DFT results

r²SCAN+rVV10 predicts that a ZrN(100) (Fm-3m)/Li$_3$Sb(100) (Fm-3m) junction has a minimum distance across the interface d$_{min}$ of 1.95 angstrom and an interface dipole Δ of 0.32 eV. r²SCAN+rVV10 gives a SnSe$_2$(0001) (P-3m1)/IrF$_3$(0001) (R-3c) junction a minimum distance across the interface d$_{min}$ of 2.38 angstrom and an interface dipole Δ of -1.76 eV. r²SCAN+rVV10 gives a Sc$_5$Si$_3$(10-11) (P6$_3$/mcm)/ZnSb(001) (Pbca) junction a minimum distance across the interface d$_{min}$ of 2.44 angstrom and an interface dipole Δ of -1.17 eV. r²SCAN+rVV10 gives a Cu$_2$GeTe$_3$(101) (Imm2)/CaCd$_2$As$_2$(0001) (P-3m1) junction a minimum distance across the interface d$_{min}$ of 2.50 angstrom and an interface dipole Δ of 1.00 eV. r²SCAN+rVV10 predicts that Fm-3m Ag(100) on P-4m2 InGaSb2(001) [zincblende (100)] has a minimum distance across the interface d$_{min}$ of 2.80 angstrom and an interface dipole Δ of 0.17 eV. r²SCAN+rVV10 predicts that a WP$_2$(111) (Cmc2$_1$)/Sb$_2$S$_3$(100) (Pnma) junction has a minimum distance across the interface d$_{min}$ of 2.17 angstrom and an interface dipole Δ of -0.27 eV. r²SCAN+rVV10 gives a WC(11-20) (P-6m2)/ZrS$_2$(0001) (P-3m1) junction a minimum distance across the interface d$_{min}$ of 2.43 angstrom and an interface dipole Δ of -0.65 eV. r²SCAN+rVV10 predicts that an Ag$_3$Sn(100) (Pmmn)/MgGeP$_2$(110) (I-42d) junction has a minimum distance across the interface d$_{min}$ of 2.51 angstrom and an interface dipole Δ of -0.15 eV.